Calculated properties

Te on the Sb site (site 1 of 5) in trigonal In4Al2PSb5 (P3m1) (1 out of 15) was studied in DFT-LDA (remark: doubtful), where its net spin moment of the cell equals 0.498 μB and its largest spin moment on one atom equals 0.110 μB.

Within vdW-DF-C09, N on the O site (next to 1 Hf and 2 Zr) in orthorhombic HfZr2TiO8 (Cmmm) (1 out of 16) is found to have a net spin moment of the cell of 1 μB and a largest spin moment on one atom of 0.611 μB.

Ge on the Sb site in trigonal cesium antimony bromide (P-3m1) (1 out of 4) was studied in PBE+D3(BJ) (remark: doubtful: the moment doesn't fit the electron count, so bands are partly filled on this k-mesh), where its net spin moment of the cell equals 0.557 μB and its largest spin moment on one atom equals 0.085 μB.

A neutral As vacancy defect (site 4 of 4) in trigonal Ga3AlAs4 (P3m1) (supercell size: 32 atoms) was studied in r²SCAN (remark: doubtful: the moment doesn't fit the electron count, so bands are partly filled on this k-mesh), where its net spin moment of the cell equals 0.556 μB and its largest spin moment on one atom equals 0.091 μB.

I substituting for Se (site 1 of 3) in Rb2GeSe3 (C2/m) (16.7% I) was studied in r²SCAN (remark: doubtful), where its net spin moment of the cell equals 1 μB.

Within r²SCAN, Mn on the Cd site in trigonal CdMgS2 (P3m1) (1 out of 9) is found to have a net spin moment of the cell of 5 μB and a largest spin moment on one atom of 4.219 μB.

A neutral Se vacancy defect (site 1 of 3) in monoclinic ZnCr2O2Se2 (Cm) (supercell size: 28 atoms) was studied in WC, where its net spin moment of the cell equals 26 μB and its largest spin moment on one atom equals 3.772 μB.

Mo substituting for Ta in Ta2O5 (Pmmn) (12.5% Mo) was studied in GGA-PBEsol (remark: doubtful), where its net spin moment of the cell equals 0.000 μB and its largest spin moment on one atom equals 0.000 μB.

Within r²SCAN, As on the S site in orthorhombic K2MnS2 (Ibam) (doped with 12.5% arsenic) (remark: not the ground state) is found to have a net spin moment of the cell of 19 μB and a largest spin moment on one atom of 4.196 μB.

Si substituting for Bi in a sheet of BiTeI (under +0.75% of biaxial strain in its plane, 14.3% Si) was studied in GGA-PBE, where its net spin moment of the cell equals 1 μB and its largest spin moment on one atom equals 0.184 μB.

Within revTPSS, a neutral N vacancy defect (next to 1 Ge and 2 Zr) in rhombohedral Zr3Ge3N8 (R3) (supercell size: 28 atoms) is found to have a net spin moment of the cell of 0.997 μB and a largest spin moment on one atom of 0.223 μB.

A neutral N interstitial in Ti5SiN8 (I-4) (28-atom cell) was studied in r²SCAN (remark: doubtful), where its net spin moment of the cell equals 1 μB.